Simulation summary

Formula	System	Theory	Remark	Vertical defect level above the valence band edge of amorphous InGaZnO₄, charge state 0 to -1 [eV]	Franck-Condon shift in the final state of the 0 → -1 charge transition [eV]	Mass-weighted distortion ΔQ (0/-1) [amu^½ Å]
Zn on Al's site near the interface of amorphous Al2O3 on amorphous InGaZnO4	0.4 Å into the amorphous Al2O3 from interface 2, at a site bonded to 4 O	hybrid DFT (HSE06)	one site in one model; a metastable level; not converged with the cell's size; this method missed its lab check; includes rebonding	3.11	1.97	15.9